| formula | case | theory | remark | work function Φ [eV] | ΔΦ relative to the unmodified surface [eV] |
|---|---|---|---|---|---|
| S/Mo(211) with 8.3 S atoms nm⁻² adsorbed on the originally clean surface | A = 0.97 nm² per surface cell | r2SCAN+rVV10 | a rebuilt layer, which a real surface needn't reach; r2SCAN+rVV10's magnetism here may be an artefact; this method missed its lab check on level shifts | 5.01 | 0.81 |